Calculated properties

[RPBE] 2H-MoS2 (P63/mmc), N on S's site next to W on Mo's site, 2H polytype, at the measured lattice, charge -1, Cs symmetry: N–W bond length at the defect = 2.014 Å